optB88-vdW gives a (110)-oriented surface of monoclinic Pd2Au2Ag3 intermetallic (C2/m) (7.3 Å thick film) a work function of 5.21 eV. BLYP gives Pb_Ta (site 2 of 3) in trigonal zirconium tantalum carbide ZrTaC2 (P3m1) (substitution level 1/9) (remark: doubtful: it includes the strain energy of another functional's geometry) a substitution energy of 7.90 eV. DFT-LDA gives Si_Sn (q = 0) in monoclinic GeSi3C3Sn (C2) (32-atom supercell, referenced to the pure elements) (remark: doubtful: it includes the strain energy of another functional's geometry) a defect formation energy of -0.84 eV. DFT (PBEsol) gives a (010)-oriented surface of orthorhombic RuSbP (Pmn2_1) (11.1 Å thick film) a work function of 4.42 eV. r2SCAN meta-GGA predicts that V_As (q = 0) (site 2 of 3) in tetragonal barium gold copper arsenide Ba2AuCu3As4 (P-4m2) (40-atom host supercell) has a density of states within about 0.4 eV of the Fermi level of 0.363 states/eV per atom. HSE06 hybrid DFT predicts that triclinic Ba2CN2BrI (P1) has a hole mass (harmonic mean over directions) of 1.523 m_e. DFT (PBEsol) predicts that monoclinic BiSbOS2 (Cm) has a hole mass (harmonic mean over directions) of 0.694 m_e and an energy of mixing from Bi2OS2 and Sb2OS2 in the C2/m structure of -2.971 meV/atom. optPBE-vdW predicts that a (11-20)-oriented surface of trigonal BaPtTeO6 (P312) (5.3 Å thick film) (remark: doubtful: the cells may differ in a second way, such as a distortion that only some of them made, so their differences needn't come from the stated change) has an ionization energy of 6.01 eV. TPSS gives tetragonal ZrTaNb2 intermetallic (P4/mmm) a density of states within about 0.4 eV of the Fermi level of 1.498 states/eV per atom. HSE06 hybrid DFT predicts that a (100)-oriented surface of tetragonal ordered PbSe0.5Te0.5 (I4_1/amd) (9.4 Å thick film) has a surface energy of 0.17 J/m2. HSE06 hybrid DFT predicts that Sn_Si in tetragonal ditantalum silicide (Ta2Si) (I4/mcm) (substitution level 1/8) has a density of states within about 0.4 eV of the Fermi level of 0.443 states/eV per atom. MS-PBEl gives the (110) surface of Zr2TiCu (P4/mmm) (10.8 Å film) a work function of 3.69 eV.